compound	symmetry	theory	result
VBiCaO5	No. 61	r²SCAN	hole Fröhlich parameter αh 6.12
Ir2ZnSe4	No. 227	r²SCAN	hole Fröhlich parameter αh 0.226; hole polaron binding energy 4.0 meV; polaronic hole mass 1.5 mₑ
MoW3Se8	No. 187	r2SCAN+rVV10 and r2SCAN	hole Fröhlich parameter αh 0.023; hole polaron binding energy 0.76 meV; polaronic hole mass 1.0 mₑ
Nd2MgTiO6	P21/c	r²SCAN	hole Fröhlich parameter αh 4.25; hole polaron binding energy 335 meV
Ca7GeN6	Pbcn	r²SCAN	hole Fröhlich parameter αh 3.75; hole polaron binding energy 220 meV
MoHoO4Br	No. 2	r²SCAN	hole Fröhlich parameter αh 7.27
K4CdBr6	R-3c	r2SCAN+rVV10 and r2SCAN	hole Fröhlich parameter αh 7.72
Pd3K2S4	No. 70	r²SCAN	hole Fröhlich parameter αh 4.87; hole polaron binding energy 80 meV
hafnium pyroarsenate (HfAs2O7)	No. 15	r²SCAN	hole Fröhlich parameter αh 6.77
Be2SeS	No. 122	r²SCAN	hole Fröhlich parameter αh 0.678; hole polaron binding energy 53 meV; polaronic hole mass 0.81 mₑ
HfSr2O4	No. 138	r²SCAN	hole Fröhlich parameter αh 7.66
TaInMg2O6	No. 146	r²SCAN	hole Fröhlich parameter αh 4.20; hole polaron binding energy 348 meV; polaronic hole mass 7.6 mₑ